| Formula | System | Method | Remark | Switching barrier [meV per formula unit] | Energy of the reversed state relative to the start, with the dopants left in place [meV per formula unit] | Spontaneous polarization (half the charge switched along c) [μC/cm²] |
|---|---|---|---|---|---|---|
| Mg- and W-codoped o-Hf0.5Zr0.5O2 (Pca2₁), Mg at 3.12% and W at 3.12% of the cation sublattice | stress-free, single Hf15Zr15MgWO64 special quasirandom structure, collective polarization reversal through the nonpolar tetragonal intermediate | PBEsol | not checked against measurements; the tetragonal structure is no minimum here, so the path may pass by others | 51.7 | 0.0 | 53.7 |
| polar orthorhombic (Pca21) Hf0.75Zr0.25O2 with Ga on 6.25% of the cation sites and compensating vacancies on 1.56% of the O sites | zero pressure, single Hf23Zr7Ga2O63 SQS realization, uniform (no nucleation or domain walls) switching via Pbcm with through-plane O displacement past the cations | PBEsol | not checked against measurements | 146.5 | 5.0 | 70.4 |